DFT results

BiInSb<sub>2</sub>Te<sub>6</sub> [Cm]
functional: r2SCAN+D3(BJ)
lattice constant a: 20.86 angstrom
b: 4.306 angstrom
cell parameter along the c axis: 7.409 angstrom
ρ: 6.704 g cm⁻³
mean nearest-neighbour (NN) spacing: 2.978 angstrom
cell angle beta (conventional cell): 97.15 degrees

Ir<sub>3</sub>Ga<sub>2</sub>Al [P4/mmm], -0.75% equibiaxial strain in (001)
functional: r2SCAN
lattice constant a: 2.992 angstrom
cell parameter along the c axis: 9.165 angstrom
ρ: 15.04 g cm⁻³
mean nearest-neighbour (NN) spacing: 2.605 angstrom
shortest bond length from Ir to its first coordination sphere: 2.594 angstrom
distance from Ir to its farthest first-shell neighbor: 2.618 angstrom

HfTi2SiC4 [P3m1]
functional: r2SCAN
lattice constant a: 3.368 angstrom
cell parameter along the c axis: 10.60 angstrom
ρ: 5.585 g cm⁻³
mean nearest-neighbour (NN) spacing: 1.987 angstrom

GeSi<sub>2</sub> [Imma], P = 4 GPa
functional: r2SCAN
lattice constant a: 3.844 angstrom
b: 11.53 angstrom
cell parameter along the c axis: 5.434 angstrom
ρ: 3.552 g cm⁻³
mean nearest-neighbour (NN) spacing: 2.338 angstrom
shortest bond length from Ge to its first coordination sphere: 2.368 angstrom

ScTeSe [Cm]
functional: PBEsol
lattice constant a: 14.27 angstrom
b: 3.767 angstrom
cell parameter along the c axis: 5.638 angstrom
ρ: 5.990 g cm⁻³
mean nearest-neighbour (NN) spacing: 2.773 angstrom
cell angle beta (conventional cell): 113.0 degrees

SrYZn<sub>2</sub>Ga<sub>2</sub> [P-3m1]
functional: PBEsol
lattice constant a: 4.436 angstrom
cell parameter along the c axis: 7.628 angstrom
ρ: 5.705 g cm⁻³
mean nearest-neighbour (NN) spacing: 2.774 angstrom

YRu<sub>2</sub>GeSi [I4mm], +2% equibiaxial strain in (001)
functional: r2SCAN
lattice constant a: 4.282 angstrom
cell parameter along the c axis: 9.528 angstrom
ρ: 7.448 g cm⁻³
mean nearest-neighbour (NN) spacing: 2.546 angstrom
shortest bond length from Si to its first coordination sphere: 2.370 angstrom
distance from Si to its farthest first-shell neighbor: 2.556 angstrom

VNO<sub>2</sub>F<sub>6</sub> [Cmmm], P = 3 GPa
functional: r2SCAN+D3(BJ)
lattice constant a: 6.594 angstrom
cell parameter along the c axis: 5.320 angstrom
ρ: 3.166 g cm⁻³
mean nearest-neighbour (NN) spacing: 1.576 angstrom

TiTa2Ru [F-43m], at 9 GPa
functional: r2SCAN
lattice constant a: 6.288 angstrom
ρ: 13.65 g cm⁻³
mean nearest-neighbour (NN) spacing: 2.723 angstrom
average distance from the Ta site to its 8 nearest neighbors: 2.723 angstrom

ZrPtGa [P6<sub>3</sub>/mmc]
functional: r2SCAN
lattice constant a: 4.451 angstrom
cell parameter along the c axis: 6.004 angstrom
ρ: 11.48 g cm⁻³
mean nearest-neighbour (NN) spacing: 2.705 angstrom

Ba<sub>2</sub>BiTaO<sub>6</sub> [R-3]
functional: r2SCAN
lattice constant a: 6.094 angstrom
cell parameter along the c axis: 14.72 angstrom
ρ: 8.005 g cm⁻³
mean nearest-neighbour (NN) spacing: 2.177 angstrom
shortest bond length from O to its first coordination sphere: 1.995 angstrom
distance from O to its farthest first-shell neighbor: 1.995 angstrom

BaZnO2 [P3121]
functional: r2SCAN
lattice constant a: 5.880 angstrom
cell parameter along the c axis: 6.729 angstrom
ρ: 5.802 g cm⁻³
mean nearest-neighbour (NN) spacing: 2.105 angstrom
experiment: a = 5.927 Å (hexagonal, distorted low-quartz type)

Nb<sub>5</sub>Mo<sub>3</sub> [P4/mmm], P = 1.5 GPa
functional: r2SCAN
lattice constant a: 3.225 angstrom
cell parameter along the c axis: 12.98 angstrom
ρ: 9.258 g cm⁻³
mean nearest-neighbour (NN) spacing: 2.767 angstrom
shortest bond length from Mo to its first coordination sphere: 2.756 angstrom
distance from Mo to its farthest first-shell neighbor: 2.796 angstrom

Hf<sub>2</sub>Ge [I4/mcm], uniaxial strain ∥ [110]: +1%
functional: r2SCAN
lattice constant a: 6.631 angstrom
cell parameter along the c axis: 5.267 angstrom
ρ: 12.32 g cm⁻³
mean nearest-neighbour (NN) spacing: 2.766 angstrom
shortest bond length from Hf to its first coordination sphere: 2.824 angstrom
distance from Hf to its farthest first-shell neighbor: 3.571 angstrom
experiment: unstrained Hf2Ge (CuAl2 type, I4/mcm): a = 6.58, c = 5.37 Å

CsRbAuP [P21/m]
functional: r2SCAN
lattice constant a: 6.388 angstrom
b: 6.571 angstrom
cell parameter along the c axis: 6.730 angstrom
ρ: 5.559 g cm⁻³
mean nearest-neighbour (NN) spacing: 2.984 angstrom
cell angle beta (conventional cell): 109.3 degrees

Si<sub>3</sub>GeTe<sub>4</sub>I<sub>4</sub> [P1], -1.5% equibiaxial strain in (010)
functional: r2SCAN+D3(BJ)
lattice constant a: 7.682 angstrom
b: 7.886 angstrom
cell parameter along the c axis: 7.919 angstrom
ρ: 4.643 g cm⁻³
mean nearest-neighbour (NN) spacing: 2.447 angstrom
shortest bond length from I to its first coordination sphere: 2.432 angstrom